Computed values

Within MACE-MPA-0 (machine-learned potential), Fe6Ga (space group R-3m) is found to have a mean atomic volume of 12.1 Å^3/atom.